HSE run on Zr3Cu4Si4 (space group C2/m), Ta substituting for Zr (12-fold site), 1 in 9 finished: DOS within ~0.4 eV of EF = 0.337 states/eV per atom
r2SCAN+rVV10 run on Hf5Co4Pd (space group P4/mmm) finished: DOS within ~0.4 eV of EF = 0.577 states/eV per atom, spin polarisation near the Fermi level = 33.82 %, largest atomic spin magnetic moment = 1.489 μ_B
r²SCAN run on Ti2Nb2NiCu3 (space group Pmm2) finished: DOS within ~0.4 eV of EF = 0.574 states/eV per atom
r²SCAN run on Pd2ZnIn (space group Fm-3m) finished: DOS within ~0.4 eV of EF = 0.328 states/eV per atom
WC run on ordered Ba0.5Ca0.5FeO3 (space group P4/mmm), cadmium incorporated on the calcium sublattice, 1-in-4 replacement finished: DOS within ~0.4 eV of EF = 0.250 states/eV per atom, spin polarisation near the Fermi level = -30.66 %, total spin magnetic moment of the cell = 27.98 μ_B, largest atomic spin magnetic moment = 2.839 μ_B
SOGGA run on Nb3Mo3CoAl (space group R3) finished: DOS within ~0.4 eV of EF = 1.058 states/eV per atom, spin polarisation near the Fermi level = 1.85 %, largest atomic spin magnetic moment = 1.092 μ_B
GGA-PBEsol run on MnIr2Al3 (space group P4/mmm), Hg substituting for Al (8-fold site), 1 in 12 finished: DOS within ~0.4 eV of EF = 0.464 states/eV per atom, spin polarisation near the Fermi level = -52.26 %, total spin magnetic moment of the cell = 6.824 μ_B, largest atomic spin magnetic moment = 1.775 μ_B
GGA-PBEsol run on Pt2BiSb (space group P-6m2), neutral platinum-site vacancy, simulation box of 32 atoms finished: DOS within ~0.4 eV of EF = 0.498 states/eV per atom
r2SCAN+SOC run on ordered Hf1.5Zr1.5NbN4 (space group C2/m), neutral niobium-site vacancy, simulation box of 48 atoms finished: DOS within ~0.4 eV of EF = 0.273 states/eV per atom
HSE run on NaCl-type ScS, zinc incorporated on the scandium sublattice, 1-in-16 replacement finished: DOS within ~0.4 eV of EF = 0.398 states/eV per atom
r²SCAN run on La3CoBi (space group I4/mcm) finished: DOS within ~0.4 eV of EF = 0.652 states/eV per atom
DFT-LDA run on CaSc2In9 (space group P4/mmm), neutral interstitial calcium, simulation box of 24 atoms finished: DOS within ~0.4 eV of EF = 0.473 states/eV per atom
GGA-PBEsol run on ZrNbCu2Si4 (space group P4mm), Ta substituting for Zr, 1 in 4 finished: DOS within ~0.4 eV of EF = 0.211 states/eV per atom
BEEF-vdW run on UPTe (space group I4/mmm) finished: DOS within ~0.4 eV of EF = 1.700 states/eV per atom, spin polarisation near the Fermi level = 73.57 %, largest atomic spin magnetic moment = 1.768 μ_B; vs experimental value: ordered moment = 1.4 μB (UGeTe type, for U)
HISS+SOC run on W3Ti5Si8 (space group Pmm2), neutral silicon-site vacancy (site 3 of 4), simulation box of 32 atoms finished: DOS within ~0.4 eV of EF = 0.392 states/eV per atom
SCAN+rVV10 run on Sc3RhAu2 (space group P4/mmm) finished: DOS within ~0.4 eV of EF = 0.561 states/eV per atom